(2×1)-reconstructed Si(100) surface with each dimer bearing one H and one OH, the latter always on the same side of the row, and then 3.4 × 10¹⁴ cm⁻² of F put in place of OH, recoil ejection of SiF from the surface, kick along the outward normal to the group SiF as a whole, which has 3 Si-Si bonds to the surface and whose Si lies 1.51 Å below the highest atom, 1.18 nm² cell at 0 K, one trajectory after a recoil of 8.666 eV by r²SCAN molecular dynamics -> kinetic energy of the SiF along the normal (at 8.8 fs) 7.68 eV, kinetic energy of the SiF along the normal (at 19.3 fs) 5.38 eV, kinetic energy of the SiF along the normal (at 29.8 fs) 3.65 eV, kinetic energy of the SiF along the normal (at 44.8 fs) 2.62 eV, kinetic energy of the SiF along the normal (at 61.3 fs) 2.07 eV, kinetic energy of the SiF along the normal (at 79.3 fs) 1.52 eV